Within r2SCAN+rVV10 with HSE06 band edges, C2/c Nb2O5(100) on Fd-3m MgAl2O4(111) is found to have a valence offset (film less substrate) of -0.40 eV and a conduction offset (film less substrate) of -3.56 eV.

orthorhombic lead zirconate (001) on top of orthorhombic rhodium(III) sulfide (100) was studied in r2SCAN+rVV10 with HSE06 band edges, where its valence offset (film less substrate) equals -1.49 eV and its conduction offset (film less substrate) equals 0.89 eV.

Within r2SCAN+rVV10 with HSE06 band edges, tetragonal tin monoxide (001) on top of triclinic CaGe$_2$O$_5$(010) is found to have a valence offset (film less substrate) of 4.56 eV and a conduction offset (film less substrate) of 0.13 eV.

zinc-blende beryllium telluride (110) on top of cubic zinc sulfide (110) was studied in r2SCAN+rVV10 with dielectric-dependent hybrid r2SCAN band edges, where its valence offset (film less substrate) equals 1.87 eV.

cubic ScAuSn(110) on top of cubic lanthanum hafnate (110) was studied in r2SCAN+rVV10 with HSE06 band edges, where its valence offset (film less substrate) equals 3.88 eV and its conduction offset (film less substrate) equals -1.87 eV.

Within r2SCAN+rVV10 with HSE06 band edges, rhombohedral KNdS$_2$(0001) on top of monoclinic vanadium pentoxide (001) (remark: 4f levels left out) is found to have a valence offset (film less substrate) of 2.18 eV and a conduction offset (film less substrate) of 2.41 eV.

Within r2SCAN+rVV10 with HSE06 band edges, orthorhombic potassium niobate (010) on top of tetragonal copper(I) sulfide (100) is found to have a valence offset (film less substrate) of -2.38 eV and a conduction offset (film less substrate) of -0.41 eV.

Fm-3m ZrO2(111) on Fm-3m MgS(100) was studied in r2SCAN+rVV10 with HSE06 band edges, where its valence offset (film less substrate) equals -1.94 eV and its conduction offset (film less substrate) equals -0.78 eV.